Computed values

| compound | space group | case | functional | remark | result |
|---|---|---|---|---|---|
| tantalum nitride (TaN) | Fm3̄m | free-standing wire, 0.74 nm across and running along [100],, wire stoichiometry Ta₉N₉, 18 atoms in the 1D unit cell | PBEsol on rescaled r2SCAN geometries | this method missed its lab check on elements' work functions | work function Φ 3.63 eV |
| AuAl2 | Fm-3m | free-standing 0.42 nm thick (110) film, 2 atomic layers | RPBE on rescaled r2SCAN geometries | this method missed its lab check on elements' work functions | work function Φ 4.32 eV |
| initially bare Rh(111), after adsorbing 8.0 S per nm² | - | 0.75 nm² cell | RPBE//r2SCAN+rVV10 | r2SCAN+rVV10 missed its lab check on level shifts; r2SCAN+rVV10's magnetism here may be an artefact | WF 4.75 eV; Δφ vs. the unmodified surface -0.24 eV |
| Ag(111) + 4.6 F/nm² (adsorbed on the bare surface) | - | cell area 0.86 nm² | r2SCAN+rVV10 | this method missed its lab check on level shifts | WF 5.96 eV; Δφ vs. the unmodified surface 1.45 eV |
| Cu-Al compound CuAl₂ | I4/mcm | freestanding 0.75 nm (101) film, slab of 12 atomic layers cleaved to leave Al 0.34 Å above the underlying Cu plane on each face, upper face carrying an ordered array of 4.3 F adatoms per nm² | RPBE on rescaled r2SCAN geometries | this method missed its lab check on elements' work functions | work function Φ averaged over both faces 4.74 eV |
| Al-Sc compound Al₃Sc | Pm3̄m | free-standing wire, 2.15 nm across and running along [111],, wire stoichiometry Al₁₁₃Sc₃₈, 151 atoms in the 1D unit cell | PBEsol on rescaled r2SCAN geometries | this method missed its lab check on elements' work functions | work function Φ 3.80 eV |
| initially bare Nb(110), after adsorbing 19.6 F per nm² | - | 0.92 nm² cell | r2SCAN+rVV10 | a rebuilt layer, which a real surface needn't reach; this method missed its lab check on level shifts | WF 5.82 eV; Δφ vs. the unmodified surface 1.13 eV |
| Ru(101̄0) + 2.2 H/nm² (adsorbed on the bare surface) | - | cell area 0.92 nm² | RPBE//r2SCAN+rVV10 | its electronic state is in doubt; r2SCAN+rVV10 missed its lab check on level shifts; r2SCAN+rVV10's magnetism here may be an artefact | WF 4.80 eV; Δφ vs. the unmodified surface 0.23 eV |